Simulation summary

Formula, Space group, System, Theory, Remark, Result
orthorhombic dimolybdenum carbide, Pbcn, Ge at an interstitial site, r2SCAN, not checked against measurements, heat of solution of Ge from bulk germanium 4.90 eV
one F atom replacing one O atom in amorphous In-Ga oxide (In:Ga atomic ratio 1:5), -, "at an O site originally bonded to Ga at 1.89 Å, Ga at 1.93 Å, Ga at 2.06 Å, Ga at 2.28 Å", HSE06 (relaxed in HSE06), a learned potential made the glass; not checked against measurements; one site in one model; includes a lasting rearrangement of the glass, "Fermi level, counted upwards from the conduction band minimum, at which the ion takes two electrons and parts into a neutral O vacancy and a distant ion (charge +1) 0.57 eV"